Computed values

Compound, Space group, System, Method, N(E) within ~0.2 eV of E_F [states/eV per atom], Energy relative to the unstrained structure [meV atom⁻¹], "σ (uniaxial, tension positive) [GPa]"
La4 O1 Pb2, I4/mmm, -1.2% uniaxial strain along [100], PBEsol, 1.204, 1.382, -0.997